DFT results

When K4SrU3O12 (space group Im-3m) is calculated with r²SCAN, the formation energy per atom is -3.04 eV atom⁻¹. When I₃Nb (space group Cc, #9) is calculated with r2SCAN+rVV10, the formation energy per atom is -0.58 eV atom⁻¹. When AgTaS3 (space group Cmcm) is calculated with HSE, the formation energy per atom is -0.79 eV atom⁻¹. We ran r2SCAN+U on HMn₂O₄ (space group P2₁/m, #11) and found that its formation energy per atom is -1.73 eV atom⁻¹. When In₄S₄Si (space group P-42₁c, #114) is calculated with GGA-PBE, the formation energy per atom is -0.43 eV atom⁻¹. We ran r2SCAN+rVV10 on Ba₅In₂Sn (space group I4/mcm, #140) and found that its formation energy per atom is -0.57 eV atom⁻¹. We ran GGA-PBEsol on BiCsHf₂O₆ (space group Pmc2₁, #26) and found that its formation energy per atom is -2.66 eV atom⁻¹. We ran r²SCAN on beta-P₄Ru (space group P-1, #2) and found that its formation energy per atom is -0.53 eV atom⁻¹. We ran r²SCAN on Hf₆Sc₂Zr (space group Cmcm, #63) and found that its formation energy per atom is 0.01 eV atom⁻¹. We ran r2SCAN+rVV10 on Fe₅Na₂O₁₁Pb₂ (space group P1, #1) and found that its formation energy per atom is -1.49 eV atom⁻¹. We ran r²SCAN on Al₃Fe₃Mn₂ (space group I4/mmm, #139) and found that its formation energy per atom is -0.20 eV atom⁻¹. We ran r²SCAN on N₆NbReY₂ (space group Pc, #7) and found that its formation energy per atom is -1.13 eV atom⁻¹. We ran r2SCAN+rVV10 on AgBr₄Cu (space group P-1, #2) and found that its formation energy per atom is -0.33 eV atom⁻¹. When Cs₂F₄Mn (space group I4/mmm, #139) is calculated with r2SCANh, the formation energy per atom is -3.04 eV atom⁻¹. When AsBaMnSb (space group Imm2, #44) is calculated with r²SCAN, the formation energy per atom is -0.94 eV atom⁻¹. We ran r2SCAN+rVV10 on Ag₂Cl₆Hg (space group I4₁/amd, #141) and found that its formation energy per atom is -0.54 eV atom⁻¹.